Computed values

At the r2SCAN level, tetragonal IrPt3 (P4/nmm, #129) shows a mean Bader charge (Ir) of 0.10 e and a mean Bader charge (Pt) of -0.03 e.
According to r²SCAN+rVV10, RbLaCl4 (Pnma) has a mean Bader charge (Rb) of 0.86 e, a mean Bader charge (La) of 2.14 e and a mean Bader charge (Cl) of -0.75 e.
According to r2SCAN, orthorhombic La2Pd5Ga5 (Pmmm, #47) has a mean Bader charge (La) of 1.56 e, a mean Bader charge (Pd) of -0.68 e and a mean Bader charge (Ga) of 0.06 e.
According to r2SCAN, tetragonal SmCo4B4 (P4_2/n, #86) has a mean Bader charge (Sm) of 1.66 e, a mean Bader charge (Co) of -0.02 e and a mean Bader charge (B) of -0.40 e.
According to r²SCAN+rVV10, monoclinic AlSb3Se6 (P2_1/m, #11) has a mean Bader charge (Al) of 2.15 e, a mean Bader charge (Sb) of 1.00 e and a mean Bader charge (Se) of -0.86 e.
At the r2SCAN level, Au3In2Sn (Immm) shows a mean Bader charge (Au) of -0.78 e, a mean Bader charge (In) of 0.77 e and a mean Bader charge (Sn) of 0.79 e.
At the r2SCAN level, MgRu6As4 (P-6m2) shows a mean Bader charge (Mg) of 1.65 e, a mean Bader charge (Ru) of -0.12 e and a mean Bader charge (As) of -0.24 e.
According to r2SCAN, monoclinic CmPN3 (P2_1, #4) has a mean Bader charge (Cm) of 2.09 e, a mean Bader charge (P) of 3.56 e and a mean Bader charge (N) of -1.88 e.
At the r²SCAN+rVV10 level, rhombohedral K4Pu3ZrSe8 (R-3m, #166) shows a mean Bader charge (K) of 0.79 e, a mean Bader charge (Pu) of 1.66 e, a mean Bader charge (Zr) of 2.02 e and a mean Bader charge (Se) of -1.27 e.
According to r2SCAN, orthorhombic Nb3V3Ir2 (Pmm2, #25) has a mean Bader charge (Nb) of 0.77 e, a mean Bader charge (V) of 0.78 e and a mean Bader charge (Ir) of -2.33 e.
According to r2SCAN, tetragonal BaAg8Zn4 (I4/mmm, #139) has a mean Bader charge (Ba) of 1.25 e, a mean Bader charge (Ag) of -0.22 e and a mean Bader charge (Zn) of 0.13 e.
At the r2SCAN level, rhombohedral Ba3Pt8In (R3m, #160) shows a mean Bader charge (Ba) of 1.25 e, a mean Bader charge (Pt) of -0.56 e and a mean Bader charge (In) of 0.71 e.
According to r2SCAN, tetragonal Pt2RhSn (P4/mmm, #123) has a mean Bader charge (Pt) of -0.50 e, a mean Bader charge (Rh) of -0.14 e and a mean Bader charge (Sn) of 1.14 e.
According to r2SCAN, Ba10(PO4)6S (P-3) has a mean Bader charge (Ba) of 1.65 e, a mean Bader charge (P) of 3.85 e, a mean Bader charge (O) of -1.59 e and a mean Bader charge (S) of -1.44 e.
According to r2SCAN, tetragonal CoPd5Te (P4/mmm, #123) has a mean Bader charge (Co) of 0.63 e, a mean Bader charge (Pd) of -0.19 e and a mean Bader charge (Te) of 0.30 e.
At the r2SCAN level, rhombohedral Pr3Pt4 (R-3, #148) shows a mean Bader charge (Pr) of 1.64 e and a mean Bader charge (Pt) of -1.23 e.
At the r2SCAN level, PaF4 (P-421c) shows a mean Bader charge (Pa) of 3.01 e and a mean Bader charge (F) of -0.75 e.
At the r2SCAN level, cubic Ba4InNb3O12 (Im-3m, #229) shows a mean Bader charge (Ba) of 1.58 e, a mean Bader charge (In) of 1.98 e, a mean Bader charge (Nb) of 2.59 e and a mean Bader charge (O) of -1.34 e.
At the r2SCAN level, rhombohedral La2Au6Al3 (R-3c, #167) shows a mean Bader charge (La) of 1.70 e, a mean Bader charge (Au) of -1.36 e and a mean Bader charge (Al) of 1.59 e.
At the r2SCAN level, orthorhombic CaAlAs (Cmcm, #63) shows a mean Bader charge (Ca) of 1.41 e, a mean Bader charge (Al) of 0.66 e and a mean Bader charge (As) of -2.07 e.
At the r2SCAN level, orthorhombic AgPdSnSe4 (Imma, #74) shows a mean Bader charge (Ag) of 0.32 e, a mean Bader charge (Pd) of 0.33 e, a mean Bader charge (Sn) of 1.34 e and a mean Bader charge (Se) of -0.50 e.
According to r2SCAN, cubic Y3GaO (Pm-3m, #221) has a mean Bader charge (Y) of 1.31 e, a mean Bader charge (Ga) of -2.30 e and a mean Bader charge (O) of -1.62 e.
According to r2SCAN, AgCrTiS4 (P1) has a mean Bader charge (Ag) of 0.51 e, a mean Bader charge (Cr) of 1.40 e, a mean Bader charge (Ti) of 1.87 e and a mean Bader charge (S) of -0.94 e.
According to r2SCAN, tetragonal AuZn (I4_1/amd, #141) has a mean Bader charge (Au) of -0.56 e and a mean Bader charge (Zn) of 0.56 e.